Calculated properties

Calculations on the reaction O-H* + HfCp(OMe)3 → O-Hf(C5H5)(OMe)2* + MeOH (HfCp(OMe)3 = (cyclopentadienyl)trimethoxohafnium) at a full inhibitor layer of aniline (bound by aniline + OH* → C6H6N* + H2O; 4.2 per nm²), less one molecule per cell, on a-HfO₂ with a surface OH coverage of 6.7 per nm² (1.19 nm² supercell, gas pressure 10 Pa) with transition-state theory on rev-vdW-DF2//r2SCAN+rVV10 (remark: not checked against measurements; from a constrained structure, not a true saddle; one patch of a glass that a learned potential made; the top may be a constrained point on the way into the layer; with estimated vibrations) yield a log10(net TOF / s⁻¹) at 150 °C, without competing reactions of -4.8, a log10(net TOF / s⁻¹) at 250 °C, without competing reactions of -5.8 and a log10(net TOF / s⁻¹) at 350 °C, without competing reactions of -6.4.

With transition-state theory on rev-vdW-DF2//r2SCAN+rVV10, we obtain for the reaction [C5H7O2]* + Mo(cht)(CO)3 → [C5H7O2]Mo(cht)(CO)2* + CO (Mo(cht)(CO)3 = tricarbonyl(cycloheptatriene)molybdenum) at a full inhibitor layer of acetylacetone (enol) (bound by Hacac → C5H7O2* + ½ H2; 3.4 per nm²) on bare TiN(100) slab (1.78 nm² supercell, gas pressure 10 Pa) (remark: not checked against measurements; from a constrained structure, not a true saddle; its electronic state is in doubt; the final products' energy is unknown; with estimated vibrations) a log10(net TOF / s⁻¹) at 150 °C, without competing reactions of -62.2, a log10(net TOF / s⁻¹) at 250 °C, without competing reactions of -51.0 and a log10(net TOF / s⁻¹) at 350 °C, without competing reactions of -43.3.

With transition-state theory on optB88-vdW//r2SCAN+rVV10, we obtain for the reaction Hf(NMe2)4 → Hf(NMe2)3* + NMe2* (Hf(NMe2)4 = tetrakis(dimethylamido)hafnium) at a full inhibitor layer of (tert-butyl)(dimethylamino)dimethylsilane (bound by SiMe2(tBu)(NMe2) → SiC8H20N* + ½ H2; 2.0 per nm²) on clean tungsten (110) surface (1.48 nm² supercell, gas pressure 10 Pa) (remark: not checked against measurements; a higher saddle may lie on the way; the inhibitors move aside, over an unknown barrier; the product can fall back, so it assumes a further step that takes 1 s; with estimated vibrations) a log10(net TOF / s⁻¹) at 150 °C, without competing reactions of -37.2, a log10(net TOF / s⁻¹) at 250 °C, without competing reactions of -33.7 and a log10(net TOF / s⁻¹) at 350 °C, without competing reactions of -31.4.

Calculations on the reaction CoCp2 → Co(C5H5)* + C5H5* (CoCp2 = bis(cyclopentadienyl)cobalt) at a full inhibitor layer of butanethiol (bound by BuSH → C4H9S* + ½ H2; 5.7 per nm²) on clean ruthenium (0001) surface (1.57 nm² supercell, gas pressure 10 Pa) with transition-state theory on rev-vdW-DF2//r2SCAN+rVV10 (remark: not checked against measurements; from a constrained structure, not a true saddle; the final products' energy is unknown; the inhibitors move aside, over an unknown barrier; with estimated vibrations) yield a log10(net TOF / s⁻¹) at 150 °C, without competing reactions of -56.8, a log10(net TOF / s⁻¹) at 250 °C, without competing reactions of -46.2 and a log10(net TOF / s⁻¹) at 350 °C, without competing reactions of -39.0.

With transition-state theory on r2SCAN+rVV10, we obtain for the reaction Ru(EtCp)2 → C14H17Ru* + H* (by C-H scission; Ru(EtCp)2 = bis(ethylcyclopentadienyl)ruthenium) at a full inhibitor layer of butyl(dimethylamino)dimethylsilane (bound by SiMe2(nBu)(NMe2) → SiC8H20N* + ½ H2; 1.3 per nm²) on clean copper (111) surface (1.48 nm² supercell, gas pressure 10 Pa) (remark: not checked against measurements; an unconfirmed saddle; assumes that the H is carried off; with estimated vibrations) a log10(net TOF / s⁻¹) at 150 °C, without competing reactions of -11.0, a log10(net TOF / s⁻¹) at 250 °C, without competing reactions of -9.0 and a log10(net TOF / s⁻¹) at 350 °C, without competing reactions of -7.6.

With transition-state theory on r2SCAN+rVV10, we obtain for the reaction O-H* + MoCl5 → O-MoCl4* + HCl at a full inhibitor layer of (dimethylamino)trimethylsilane (bound by SiMe3(NMe2) + H* → SiC3H9* + C2H7N; 2.5 per nm²) on (101) face of α-cristobalite (SiO₂) bearing 4.9 single silanol groups per square nanometer (1.63 nm² supercell, gas pressure 10 Pa) (remark: not checked against measurements; with estimated vibrations) a log10(net TOF / s⁻¹) at 250 °C, without competing reactions of -14.4, a log10(net TOF / s⁻¹) at 400 °C, without competing reactions of -11.6 and a log10(net TOF / s⁻¹) at 550 °C, without competing reactions of -9.9.